DFT results

At the r²SCAN level, Mn diffusing by the vacancy mechanism in hafnium carbide (HfC) in Fm-3m (Hf-site substitutional–vacancy pair, vacancy also on the Hf site) (remark: not checked against measurements) shows a binding energy of the solute–vacancy pair (positive values mean binding) of 0.98 eV.

According to RPBE on r2SCAN geometries, Rh diffusing by the vacancy mechanism in ruthenium aluminide (RuAl) in Pm-3m (Al-site substitutional–vacancy pair, vacancy also on the Al site) (remark: not checked against measurements; a lower, disordered structure isn't counted; the vacancy wasn't relaxed in its final electronic state; in the lowest pair an atom of Ru has filled the Al vacancy and left its own site empty) has a binding energy of the solute–vacancy pair (positive values mean binding) of 0.75 eV.

According to r²SCAN, Ca migration by the vacancy mechanism in NiAl in Pm-3m (starting from Ca on Ni's site and a vacancy of Ni, whose lowest pair has Ca moved to Al's site) (remark: not checked against measurements; may not be converged with the cell's size; the host rearranges differently round the pair and the lone vacancy) has a binding energy of the solute–vacancy pair (positive values mean binding) of 0.24 eV.

At the r²SCAN level, Li diffusing by the vacancy mechanism in Mo3Al in Pm-3n (Mo-site substitutional–vacancy pair, vacancy also on the Mo site) (remark: not checked against measurements) shows a binding energy of the solute–vacancy pair (positive values mean binding) of 0.76 eV.

According to r²SCAN, Nb migration by the vacancy mechanism in Ti2AlC in P63/mmc (on Al's site, paired with a vacancy of Al) (remark: not checked against measurements) has a binding energy of the solute–vacancy pair (positive values mean binding) of 0.07 eV.

According to PBEsol on r2SCAN geometries, Au diffusing by the vacancy mechanism in trimolybdenum silicide (Mo3Si) in Pm-3n (Mo-site substitutional–vacancy pair, vacancy also on the Mo site) (remark: not checked against measurements) has a binding energy of the solute–vacancy pair (positive values mean binding) of 1.72 eV.

At the RPBE on r2SCAN geometries level, Mg diffusing by the vacancy mechanism in trinickel silicide (Ni3Si) in Pm-3m (Ni-site substitutional–vacancy pair, vacancy also on the Ni site) (remark: not checked against measurements) shows a binding energy of the solute–vacancy pair (positive values mean binding) of 0.24 eV.

At the r²SCAN level, Sb migration by the vacancy mechanism in ZrC in Fm-3m (on C's site, paired with a vacancy of C) (remark: not checked against measurements) shows a binding energy of the solute–vacancy pair (positive values mean binding) of 0.22 eV.

According to RPBE on r2SCAN geometries, Fe migration by the vacancy mechanism in NbB2 in P6/mmm (on Nb's site, paired with a vacancy of Nb) (remark: not checked against measurements) has a binding energy of the solute–vacancy pair (positive values mean binding) of -0.01 eV.

According to PBEsol on r2SCAN geometries, Pd diffusing by the vacancy mechanism in hafnium nitride (HfN) in Fm-3m (N-site substitutional–vacancy pair, vacancy also on the N site) (remark: not checked against measurements) has a binding energy of the solute–vacancy pair (positive values mean binding) of 0.05 eV.

At the PBEsol on r2SCAN geometries level, Al migration by the vacancy mechanism in TaN in P-62m (on Ta's site, paired with a vacancy of Ta) (remark: not checked against measurements; may not be converged with the cell's size) shows a binding energy of the solute–vacancy pair (positive values mean binding) of -0.36 eV.

At the RPBE on r2SCAN geometries level, Mn migration by the vacancy mechanism in RhSi in Pnma (on Rh's site, paired with a vacancy of Rh, axes b < a < c) (remark: not checked against measurements) shows a binding energy of the solute–vacancy pair (positive values mean binding) of 0.14 eV.

According to RPBE on r2SCAN geometries, Mo diffusing by the vacancy mechanism in tantalum diboride (TaB2) in P6/mmm (Ta-site substitutional–vacancy pair, vacancy also on the Ta site) (remark: not checked against measurements) has a binding energy of the solute–vacancy pair (positive values mean binding) of 0.02 eV.

According to optB86b-vdW on r2SCAN geometries, Bi diffusing by the vacancy mechanism in tungsten carbide (WC) in P-6m2 (C-site substitutional–vacancy pair, vacancy also on the C site) (remark: not checked against measurements) has a binding energy of the solute–vacancy pair (positive values mean binding) of 0.33 eV.

At the optB86b-vdW on r2SCAN geometries level, Mo diffusing by the vacancy mechanism in iridium monosilicide (IrSi) in Pnma (replacing iridium, paired with an iridium vacancy, b the shortest and c the longest axis) (remark: not checked against measurements) shows a binding energy of the solute–vacancy pair (positive values mean binding) of 0.11 eV.

At the PBEsol on r2SCAN geometries level, Y diffusing by the vacancy mechanism in ScAl in Pm-3m (begun from Y on an Al site and an Al vacancy, lowest pair configuration with Y relocated to an Sc site) (remark: not checked against measurements; the host rearranges differently round the pair and the lone vacancy) shows a binding energy of the solute–vacancy pair (positive values mean binding) of 0.60 eV.